Calculated properties

Compound	System	Theory	Average DOS within approximately ±0.2 eV of the Fermi level [states/eV per atom]
fcc Au(111)	4.7 Å film	rSCAN	0.272